KZn2AlO4 (space group I-42m) was studied in r2SCAN meta-GGA, where its energy of formation equals -2.13 eV/atom. laitakarite (Bi4Se3) (space group R-3m) (-4.5% uniaxial strain along [1-100]) was studied in r2SCAN+D3(BJ), where its energy relative to the unstrained cell equals 8.573 meV/atom and its uniaxial stress, positive in tension equals -1.998 GPa. Within PET-OMat-S (machine-learned potential), MgAlPSe (space group R3m) is found to have an elastic constant C44 of 22.72 GPa, a Poisson's ratio (Hill average) of 0.292, a longitudinal speed of sound in a polycrystal of 5.911 km/s, a transverse speed of sound in a polycrystal of 3.202 km/s and an elastic Debye temperature of 370.8 K. Within DFT (PBEsol), RuCu3 (space group Pmmm) is found to have a Poisson's ratio (Hill average) of 0.355, a longitudinal speed of sound in a polycrystal of 5.324 km/s, a transverse speed of sound in a polycrystal of 2.523 km/s and an elastic Debye temperature of 369.4 K. Within HSE06 hybrid DFT, ScB3N4 (space group P-4m2) (on the lattice of AlB3N4) (remark: without LO-TO splitting) is found to have a top optical phonon of 1215 cm-1. Within HSE06 hybrid DFT, CdAlAsO (space group Pca21) is found to have a volume of 18.9 Å³/atom. FeCoB (space group Ima2) was studied in TM, where its density of states within about 0.4 eV of the Fermi level equals 0.685 states/eV per atom, its spin polarisation near the Fermi level equals -33.89 %, its largest spin moment on one atom equals 2.175 μB and its energy of mixing from Fe2B and Co2B in the I4/mcm structure equals -15.50 meV/atom. GaAl2As2Sb (space group I-4m2) (at 6 GPa) was studied in HSE06 hybrid DFT, where its calculated band gap equals 1.67 eV. Within PBEsol+D3(BJ), Na3AlGa2O6 (space group C2/m) is found to have a calculated smallest direct gap of 3.888 eV. Within DFT (PBEsol), SrNi2Ge (space group P63/mmc) is found to have a phonon-limited resistivity at 300 K of 11.1 μΩ cm. In6Se3S (space group Pm) was studied in DFT (PBEsol), where its calculated band gap equals 0.00 eV. Within SOGGA, alpha-lithium boron nitride (at 10 GPa) is found to have a lowest optical phonon at the zone centre (negative if imaginary) of 115.9 cm⁻¹.